First-principles data

r2SCAN + Landauer transport run on Mo impurity in the Σ = 7 (0001) twist grain boundary of hcp ruthenium, substitutional (Ru replaced), solute loading 2.26 atoms per nm² (remark: this method missed its lab check on pure metals' clean boundaries; may not be converged) finished: additional specific resistance due to the solute = 0.041 fΩ m², specific resistance = 0.668 fΩ m², R̄ = 53.0 %, Landauer conductance per unit cross-sectional area = 0.7930 ×10¹⁵ S/m²